Within r2SCAN ΔSCF on r2SCAN+rVV10 geometries, a surface Ru atom (bonded to 6 Al and 4 Ru, and to Cl of the adsorbate; 0.1 Å above the adsorbate-free surface's top heavy atom; one of 4 alike) beside intact adsorbed ZrCl4 on bare (110) face of RuAl (coverage 1.00 per nm²) (remark: its lab check passed, but had no case like this; its calibration, in a metal, may not carry over) is found to have a core-level Ru 3d5/2 binding energy (from the Fermi level, calibrated to one measured line) of 278.59 eV.
A surface Ru atom (bonded to 9 Ru, and to N of the adsorbate; 1.1 Å below the adsorbate-free surface's top heavy atom) beside reacted SiH2(NMe2)2 (split into C4H12N2Si (on O and Ru) and 2 × H (on Ru)) on Ru(0001), with a quarter layer of O in hcp hollows (2×2) (coverage 0.99 per nm²) was studied in r2SCAN ΔSCF on r2SCAN+rVV10 geometries (remark: its lab check passed, but had no case like this; other products may be lower), where its core-level Ru 3d5/2 binding energy (from the Fermi level, calibrated to one measured line) equals 279.94 eV, its core-level Ru 3d5/2 binding-energy shift (relative to the substrate's own line) equals -0.05 eV, its initial-state part of the Ru 3d5/2 shift (relative to the substrate's own line) equals -0.05 eV and its final-state (screening) part of the Ru 3d5/2 shift (relative to the substrate's own line) equals 0.00 eV.